AgAuMg2Sr in Fmm2, orthorhombic was studied in r2SCAN meta-GGA, where its density of electronic states g(E) within roughly 0.4 eV on either side of the Fermi level equals 0.477 states/eV per atom and its highest phonon frequency at q = 0 for the cell used in the calculation equals 273.5 1/cm.

Within DFT-LDA, KNaSr2Br6 in R3 is found to have a V/N of 33.4 Å3/atom.

Within DFT (PBEsol), HfRhNiCu in Pmmm (-1.6% biaxial strain in the (001) plane) is found to have a softest optical mode frequency at q = 0 (negative if unstable) of 131.0 1/cm.

Within DFT (PBEsol), ZrYB4 in P6/mmm, hexagonal (1:1 superlattice) is found to have a density of electronic states g(E) within roughly 0.4 eV on either side of the Fermi level of 0.239 states/eV per atom, a polycrystalline shear modulus in the Voigt-Reuss-Hill approximation of 202.2 GPa, a Young's modulus (Voigt–Reuss–Hill average) of 458.1 GPa, an elastic modulus C11 of 489.4 GPa, an elastic modulus C12 of 45.79 GPa and an elastic modulus C13 of 102.6 GPa.

AuGaSTe in Cc was studied in DFT (PBEsol), where its ρ equals 7.176 g/cc, its average nearest-neighbour interatomic distance equals 2.384 Å, its a-axis lattice constant equals 9.017 Å, its b equals 8.813 Å, its c-axis lattice parameter equals 6.670 Å and its cell angle beta (conventional cell) equals 131.9 deg.

Ga3AsSb2 in P3m1, trigonal was studied in BLYP, where its density of electronic states g(E) within roughly 0.2 eV on either side of the Fermi level equals 0.059 states/eV per atom.

Within DFT (PBEsol), AlAgAu2 in R-3m, rhombohedral is found to have a density of electronic states g(E) within roughly 0.2 eV on either side of the Fermi level of 0.237 states/eV per atom, a ⟨v_F⟩ of 8.773 10⁵ m/s, a polycrystalline shear modulus in the Voigt-Reuss-Hill approximation of 24.30 GPa, a Young's modulus (Voigt–Reuss–Hill average) of 68.52 GPa, an elastic modulus C11 of 136.3 GPa and an elastic modulus C12 of 106.5 GPa.

Within TASK, VAu3Se4 in P-43m, cubic is found to have a calculated band gap of 0.71 eV.